Computed values

* fifth intermediate in the aqueous cleavage of the Si-N bond of Si(NH2)2(OH)-NHSiH3 (a cluster model of silicon nitride) by water (helped by acetic acid), 3 further explicit waters, etchant at 1 mol/L, associative path; at this point: adduct: B3LYP-D4/C-PCM length of the Si–N bond to the leaving group 1.794 Å
* transition state of the gas-phase ligand exchange SiH3N(CH3)2 + Zn(C2H5)2 → SiH3CH2CH3 + Zn(N(CH3)2)(C2H5), singlet-state reaction: ωB97X-D3(BJ) Si-N distance (breaking bond) 1.89 Å, Si-N Mayer bond order (breaking bond) 0.68, Zn-C distance (breaking bond) 2.22 Å, Zn-C Mayer bond order (breaking bond) 0.41, distance between the Si and C atoms of the bond being made 2.22 Å, Mayer bond order of the developing silicon–carbon bond 0.62
* the intermediate in the aqueous cleavage of the Si-N bond of Si(OH)2-NH in the ring Si(OH)2NH(SiH2NH) (a cluster model of silicon nitride) by F⁻, 3 further explicit waters, etchant at 1 mol/L, associative path; at this point: adduct: B3LYP-D4/C-PCM length of the Si–N bond to the leaving group 1.897 Å, silicon–fluorine distance in the new bond 1.732 Å, angle between the newly bound group and the leaving group at the reaction center 173 deg
* second intermediate species in Si–N bond rupture through attack of OH⁻ on SiF3-NHSiH3 (a molecular model of silicon nitride) in aqueous medium, 3 further explicit waters, etchant at 1 mol/L, associative path; at this point: adduct: B3LYP-D4/C-PCM length of the Si–N bond to the leaving group 1.976 Å, silicon–oxygen distance in the new bond 1.619 Å, angle between the newly bound group and the leaving group at the reaction center 94 deg
* first transition state in the aqueous cleavage of the Si-N bond of Si(NHSiH3)F2-NHSiH3 (a cluster model of silicon nitride) by HF with H3O⁺, 3 further explicit waters, etchant at 1 mol/L, its parts already together, associative path; at this point: Si-F forms and H transfer: B3LYP-D4/C-PCM (remark: a structure keeps a stray imaginary mode) length of the Si–N bond to the leaving group 1.728 Å, imaginary frequency (absolute value) 162 cm^-1, internuclear distance of the nascent Si–F bond 2.353 Å, ∠(forming bond, bond to LG) 80 deg
* fifth transition state in the aqueous cleavage of the Si-N bond of Si(NH2)3-NHSiH3 (a cluster model of silicon nitride) by acid hydrolysis with H3O⁺, 3 further explicit waters, etchant at 1 mol/L, associative path; at this point: H transfer: B3LYP-D4/C-PCM length of the Si–N bond to the leaving group 1.900 Å, imaginary frequency (absolute value) 606 cm^-1
* third intermediate in the aqueous cleavage of the Si-N bond of Si(NH2)(OH)2-NHSiH3 (a cluster model of silicon nitride) by water (helped by H3PO4), 3 further explicit waters, etchant at 1 mol/L, associative path; at this point: adduct: B3LYP-D4/C-PCM length of the Si–N bond to the leaving group 1.984 Å
* first transition state (TS1) for aqueous Si-N scission in the SiCN model cluster Si(OH)3-N(CH3)2 by HF in the presence of H3O⁺, 3 further explicit waters, etchant at 1 mol/L, its parts already together, associative path; at this point: Si-F forms and H transfer: B3LYP-D4/C-PCM length of the Si–N bond to the leaving group 1.884 Å, imaginary frequency (absolute value) 216 cm^-1, internuclear distance of the nascent Si–F bond 2.333 Å, ∠(forming bond, bond to LG) 173 deg
* intermediate in the aqueous cleavage of the Si-N bond of Si(NH2)2F-NHSiH3 (a cluster model of silicon nitride) by F⁻, no further explicit waters, etchant at 1 mol/L, associative path; at this point: adduct: B3LYP-D4/C-PCM length of the Si–N bond to the leaving group 1.759 Å
* aqueous SiF3-N(SiH3)2, before any attack on the bond shown by the dash: B3LYP-D4/C-PCM length of the Si–N bond to the leaving group 1.675 Å
* product complex of the gas-phase silylation Cu(iPr-amd) + Si2H6 → Cu(SiH3) + SiH3N(C(CH3)(NCH(CH3)2))(CH(CH3)2), singlet; iPr-amd: N,N'-diisopropylacetamidinate: ωB97X-D3(BJ) r_Si–N (bond formed during the reaction) 1.77 Å, Mayer bond order of the Si–N bond formed in the reaction 0.95
* product complex of the gas-phase silylation Ta((CH3)3CN)(N(CH3)2)3 + Si2H6 → Ta((CH3)3CN)(N(CH3)2)2(SiH3) + SiH3N(CH3)2, calculated as a singlet: ωB97X-D3(BJ) r_Si–N (bond formed during the reaction) 1.79 Å, Mayer bond order of the Si–N bond formed in the reaction 0.86
* gas-phase ligand exchange SiCl4 + Al(N(CH3)2)3 → SiCl3N(CH3)2 + Al(N(CH3)2)2Cl: ωB97X-D3(BJ) Si-N distance (new bond, first product) 1.68 Å, Mayer bond order between the newly bonded Si and N atoms in the first product 1.27, Hirshfeld charge of Si in the first product 0.38 e, new Al–Cl bond length in the second product 2.10 Å, Mayer bond order (MBO) of the newly formed Al–Cl bond in the second product 1.13, q_Hirshfeld(Al) in product 2 0.57 e
* second intermediate in the aqueous cleavage of the Si-N bond of Si(NH2)F2-N(SiH3)2 (a cluster model of silicon nitride) by water, 3 further explicit waters, in pure water, associative path; at this point: adduct: B3LYP-D4/C-PCM length of the Si–N bond to the leaving group 1.732 Å, silicon–oxygen distance in the new bond 1.672 Å, angle between the newly bound group and the leaving group at the reaction center 125 deg
* the first intermediate in the aqueous cleavage of the Si-N bond of Si(NHSiH3)2(NH2)-NHSiH3 (a cluster model of silicon nitride) by F⁻, 3 further explicit waters, etchant at 1 mol/L, associative path; at this point: adduct: B3LYP-D4/C-PCM length of the Si–N bond to the leaving group 1.771 Å, silicon–fluorine distance in the new bond 1.842 Å, angle between the newly bound group and the leaving group at the reaction center 85 deg
* the second transition state in the aqueous cleavage of the Si-N bond of SiF3-NHSiH3 (a cluster model of silicon nitride) by OH⁻, 3 further explicit waters, etchant at 1 mol/L, associative path; at this point: H transfer: B3LYP-D4/C-PCM length of the Si–N bond to the leaving group 1.904 Å, imaginary frequency (absolute value) 848 cm^-1